Simulation summary

Crystal & Symmetry & System & Functional & Remark & Result \\
\hline
trigonal GaSc$_3$Zn$_2$ & P$\bar{3}$m1, No. 164 & neutral interstitial nitrogen (N$_\text{i}$), cell size N$_{atoms}$ = 36 & hybrid DFT (HSE06) & - & DOS within ~0.4 eV of E$_F$ 0.469 states/eV per atom \\
rhombohedral Mg$_2$O$_6$SbSc & R3, No. 146 & neutral vacant antimony site (Vac$_\text{Sb}$), cell size N$_{atoms}$ = 40 & PBEsol+SOC & - & total spin moment per cell 5 μ_B; maximum local spin moment 0.589 μ_B; maximum magnitude of the site-projected orbital moment 0.005 μ_B \\
cubic CoFeTiV & F$\bar{4}$3m, No. 216 & neutral vacant iron site (Va$_\text{Fe}$), cell size N$_{atoms}$ = 32 & DFT-PBEsol & - & DOS within ~0.4 eV of E$_F$ 1.116 states/eV per atom; spin polarization near the Fermi level 31.29 %; total spin moment per cell 11.59 μ_B; maximum local spin moment 1.121 μ_B \\
Ni2AuZn & - & (100) film, about 8 Å thick (on the ordered crystal's own axes) & HSE12s & doubtful: the cells may be in different spin or electronic states, so their differences needn't come from the stated change & work function φ 4.86 eV \\
monoclinic IrO$_4$Sc & P2$_1$/c, No. 14 & cobalt on the iridium site (Co$_\text{Ir}$), on 1 of 8 sublattice sites & DFT (r2SCAN) & - & DOS within ~0.4 eV of E$_F$ 0.349 states/eV per atom; spin polarization near the Fermi level -5.03 %; total spin moment per cell 6.031 μ_B; maximum local spin moment 0.897 μ_B \\
cubic MgRhScZn & F$\bar{4}$3m, No. 216 & platinum on the rhodium site (Pt$_\text{Rh}$), on 1 of 8 sublattice sites & hybrid DFT (HSE06) & - & DOS within ~0.4 eV of E$_F$ 0.477 states/eV per atom \\
orthorhombic Cl$_6$CsRbSr$_2$ & Cmmm, No. 65 & - & hybrid DFT (HSE06) & - & Voigt–Reuss–Hill shear modulus 9.78 GPa; Hill-averaged Young's modulus 25.38 GPa; Poisson's ratio (Hill) 0.297; longitudinal sound velocity v$_l$ (polycrystalline) 3.446 km/s; S-wave velocity of the polycrystalline material 1.852 km/s; Θ$_D$ (elastic) 187.7 K \\
rhombohedral ordered Rb$_2$Se$_{0.5}$Te$_{0.5}$ & R$\bar{3}$m, No. 166 & (11$\bar{2}$0) slab, 11.6 Å slab & TM & - & conduction band minimum below the vacuum level 1.84 eV \\